{"formula": "SrCa3Zr2S4Te4", "sg": "Amm2, No. 38", "xc": "SevenNet-l3i5 (machine-learned potential)", "V/N [Å³ per atom]": 28.7}
{"formula": "TlAsP2Te6", "sg": "P21, No. 4", "xc": "MN15", "theoretical minimum direct band gap [eV]": 2.076}
{"formula": "tellurium tetrabromide", "sg": "I41/amd, No. 141", "xc": "r2SCAN+D3(BJ)", "theoretical density [g/cc]": 4.328, "mean distance to the closest neighbouring atom [Å]": 2.627, "unit cell dimension a [Å]": 15.75, "lattice parameter c [Å]": 11.06, "mean distance between the Br site and its first-shell neighbors [Å]": 2.784, "observed": "TeBr4 (monoclinic, C2/c): density 4.31 g/cm³ (288 K)"}
{"formula": "NiCrSb2", "sg": "P63/mmc, No. 194", "case": "on the lattice of NiWSb2", "xc": "DFT-PBEsol", "magnetic moment [μB per atom]": 0.58}
{"formula": "Fe7Pt", "sg": "P4/mmm, No. 123", "xc": "OFR2", "magnetic moment [μB per atom]": 2.35}
{"formula": "PbCd3S4", "sg": "Pm, No. 6", "xc": "DFT-PBEsol", "theoretical minimum direct band gap [eV]": 1.623}
{"formula": "In3Al2PSb4", "sg": "Cm", "case": "+4.5% shear strain between [010] and [001]", "xc": "DFT-r2SCAN", "theoretical band gap [eV]": 0.54}
{"formula": "LaGaN2", "sg": "P3121, No. 152", "case": "-2.4% uniaxial strain along [0001]", "xc": "DFT-PBEsol", "theoretical band gap [eV]": 2.72}
{"formula": "La2GaAl2Pb", "sg": "P-6m2, No. 187", "xc": "PET-MAD-S 1.6 (machine-learned potential)", "bulk modulus [GPa]": 68}
{"formula": "C3H6N2S", "sg": "P21/c", "xc": "DFT (LDA)", "remark": "doubtful: the cells may differ in a second way, such as a distortion that only some of them made, so their differences needn't come from the stated change", "theoretical minimum direct band gap [eV]": 3.330}
{"formula": "TaVW2C3", "sg": "R3m, No. 160", "xc": "PET-OMat-S (machine-learned potential)", "elastic tensor component C44 [GPa]": 36.32, "VRH Poisson's ratio": 0.368, "longitudinal wave velocity of the polycrystalline aggregate [km s⁻¹]": 5.456, "S-wave velocity of the polycrystalline material [km s⁻¹]": 2.493, "Debye temperature from elastic constants [K]": 372.4}
{"formula": "BaMgAgGa", "sg": "R3m, No. 160", "case": "at 1.5 GPa", "xc": "PBEsol+D3(BJ)+SOC", "density of states within about 0.2 eV of the Fermi energy [states/eV per atom]": 0.642, "average Fermi velocity [10⁵ m/s]": 3.555}
{"formula": "Gd6CoTe2", "sg": "P-62m", "xc": "DFT-HSE06", "remark": "doubtful", "largest single-site spin moment (m_max) [Bohr magnetons]": 7.202}
{"formula": "anatase (titanium dioxide)", "xc": "B3LYP", "theoretical band gap [eV]": 3.98, "observed": "band gap 3.2 eV (anatase, bulk value)"}
{"formula": "InAl3P4", "sg": "Amm2, No. 38", "case": "-2% biaxial strain in the (100) plane", "xc": "DFT-PBEsol", "lowest optical phonon frequency at Γ (imaginary shown as negative) [cm^-1]": 59.70}
{"formula": "Hf2GaC", "sg": "R3m, No. 160", "xc": "SCAN+rVV10", "average Fermi velocity [10⁵ m/s]": 6.389}